1. LaYAu3 (Cmcm): r²SCAN average Bader charge of La 1.66 e, average Bader charge of Y 1.77 e, average Bader charge of Au -1.14 e
2. PaLiKS3 (Cmcm): r²SCAN average Bader charge of K 0.85 e, average Bader charge of Li 0.87 e, average Bader charge of Pa 2.23 e, average Bader charge of S -1.31 e
3. Pt5Hf (Cmmm): r²SCAN average Bader charge of Hf 2.02 e, average Bader charge of Pt -0.40 e
4. C8H4Br3N (P21/c): r2SCAN+rVV10 average Bader charge of C 0.09 e, average Bader charge of H 0.20 e, average Bader charge of N -1.33 e, average Bader charge of Br -0.07 e